First-principles data

- HfZr2O6 (space group C2, #5): PET-OMat-S (machine-learned potential) G_H 9.62 GPa, Hill Young's modulus E_H 26.04 GPa, VRH Poisson's ratio 0.354, polycrystalline longitudinal elastic wave velocity v_l 3.572 km/s, transverse sound velocity v_t of the polycrystalline aggregate 1.700 km/s, elastic Debye temperature θ_D 193.8 K
- Ga3PAs2 (space group I-4m2, #119): PET-OMAD-S (machine-learned potential) G_H 38.46 GPa, Hill Young's modulus E_H 97.17 GPa, elastic stiffness coefficient c11 128.7 GPa, elastic stiffness coefficient c12 25.99 GPa, elastic stiffness coefficient c13 51.01 GPa, elastic stiffness coefficient c33 102.2 GPa
- Cu2CdSiSe4 (space group I-4, #82): PET-MAD-S 1.6 (machine-learned potential) G_H 23.62 GPa, Hill Young's modulus E_H 62.95 GPa, elastic stiffness coefficient c11 81.96 GPa, elastic stiffness coefficient c12 51.26 GPa, elastic stiffness coefficient c13 53.54 GPa, elastic stiffness coefficient c33 82.86 GPa
- TaSiC2 (space group P3m1, #156), P3m1-type order, 38% pairs of dissimilar atoms: PET-OMat-S (machine-learned potential) G_H 82.79 GPa, Hill Young's modulus E_H 217.0 GPa, highest phonon frequency at q = 0 for the cell used in the calculation 777.2 cm^-1, energy per atom referenced to the P63mc atomic arrangement -40.23 meV atom⁻¹, VRH Poisson's ratio 0.311, polycrystalline longitudinal elastic wave velocity v_l 6.211 km/s
- Zn2HfSnO6 (space group P21/c): MACE-MPA-0 (machine-learned potential) G_H 83.07 GPa, Hill Young's modulus E_H 215.5 GPa, VRH Poisson's ratio 0.297, polycrystalline longitudinal elastic wave velocity v_l 6.168 km/s, transverse sound velocity v_t of the polycrystalline aggregate 3.314 km/s, elastic Debye temperature θ_D 488.0 K
- Hg4ZnS5 (space group R3m, #160): Stillinger-Weber (force field) G_H 26.22 GPa, Hill Young's modulus E_H 70.63 GPa, elastic stiffness coefficient c11 115.4 GPa, elastic stiffness coefficient c12 58.34 GPa, elastic stiffness coefficient c13 55.91 GPa, elastic stiffness coefficient c33 119.9 GPa
- AuCu3-type YIn3: PET-MAD-S 1.6 (machine-learned potential) G_H 26.77 GPa, Hill Young's modulus E_H 68.81 GPa, elastic stiffness coefficient c11 81.29 GPa, elastic stiffness coefficient c12 39.47 GPa, elastic stiffness coefficient c44 31.58 GPa, VRH Poisson's ratio 0.285
- Fe2CoPd2Ni3 (space group C2/m, #12): SevenNet-0 (machine-learned potential) G_H 51.26 GPa, Hill Young's modulus E_H 134.7 GPa, VRH Poisson's ratio 0.314, polycrystalline longitudinal elastic wave velocity v_l 4.444 km/s, transverse sound velocity v_t of the polycrystalline aggregate 2.315 km/s, elastic Debye temperature θ_D 335.6 K